First-principles data

We ran PBEsol on the (110) surface plane of cerium disilicide [No. 141] (5.7 Å film) (remark: doubtful: the average over energy may be far from the value at the Fermi level itself, and can even change the other way) and found that its DOS within ~0.2 eV of EF is 2.392 states/eV per atom. When the (110) surface plane of Al2 Au2 U1 [No. 67] (4.3 Å film) is calculated with rVV10 (remark: not the ground state), the DOS within ~0.2 eV of EF is 1.198 states/eV per atom and the DOS spin polarization near EF is 33.48 %. When Co4 Ni1 Pt4 [No. 139] is calculated with vdW-DF-C09, the DOS within ~0.2 eV of EF is 0.982 states/eV per atom, the DOS spin polarization near EF is -39.90 % and the maximum spin magnetic moment on a single atom is 1.758 μ_B. We ran PBEsol on the (0001) surface plane of Al1 V3 Zn3 [No. 176] (6.5 Å film) and found that its DOS within ~0.2 eV of EF is 0.890 states/eV per atom. When the (11-20) surface plane of Pt2 Sc1 Zn1 [No. 194] (10.6 Å film) is calculated with HSE06, the DOS within ~0.2 eV of EF is 0.393 states/eV per atom. We ran PBEsol on the (010) surface plane of Ag2 Ca3 Ge4 [No. 12] (4.4 Å film) and found that its DOS within ~0.2 eV of EF is 0.562 states/eV per atom. We ran mBEEF on the (110) surface plane of Au1 Ta3 [No. 123] (4.8 Å film) and found that its DOS within ~0.2 eV of EF is 0.931 states/eV per atom. When the (100) surface of La2Zn2In [P4/mbm] (7.2 Å film) is calculated with HSE06, the DOS within ~0.2 eV of EF is 0.755 states/eV per atom. When a (010)-oriented film of Ca3 N6 Y1 Zr2 (about 10 Å thick ({11-20} on the underlying hexagonal axes), with Mg for the outermost Ca) is calculated with HSE06, the DOS within ~0.2 eV of EF is 0.366 states/eV per atom. We ran HSEsol on Fe4 Rh5 Zn1 [No. 123] and found that its DOS within ~0.2 eV of EF is 0.227 states/eV per atom, its DOS spin polarization near EF is -33.21 % and its maximum spin magnetic moment on a single atom is 3.715 μ_B. We ran PBEsol on a (110)-oriented film of Cu2 La1 Sb1 Sn1 (about 9 Å thick ({100} on the underlying tetragonal axes)) and found that its DOS within ~0.2 eV of EF is 0.442 states/eV per atom. We ran r2SCAN on the (11-20) surface plane of Co1 Ni3 Pt1 [No. 160] (5.1 Å film) and found that its DOS within ~0.2 eV of EF is 0.910 states/eV per atom, its DOS spin polarization near EF is -54.64 % and its maximum spin magnetic moment on a single atom is 2.055 μ_B. We ran rVV10 on Cu1 O4 Sn3 [No. 38] and found that its DOS within ~0.2 eV of EF is 0.195 states/eV per atom. We ran LDA on the (10-10) surface plane of V2 W1 [No. 164] (7.3 Å film) and found that its DOS within ~0.2 eV of EF is 1.301 states/eV per atom. We ran rev-vdW-DF2 on the (11-20) surface plane of Ca1 P1 Pt1 [No. 194] (6.0 Å film) and found that its DOS within ~0.2 eV of EF is 1.035 states/eV per atom. We ran HSE06 on the (100) surface of Ta2NbMo5 [I4/mmm] (4.5 Å film) and found that its DOS within ~0.2 eV of EF is 0.914 states/eV per atom.